DFT results

Q: What does optB86b-vdW give for strontium osmium oxide (SrOs$_2$O$_6$) (space group P-31m)?
A: The atomic volume is 14.0 Å^3/atom.

Q: What does vdW-DF-cx give for YSH (space group P6$_3$/mmc) ((11-20) in-plane biaxial strain of +2%)?
A: The atomic volume is 15.2 Å^3/atom.

Q: What does r²SCAN+D3(BJ)-ATM give for LaCuOTe (space group P4/nmm)?
A: The atomic volume is 20.2 Å^3/atom.

Task: estimate the DFT-r2SCAN result for BeZn$_2$S$_2$Se (space group P3m1).
Answer: atomic volume 18.9 Å^3/atom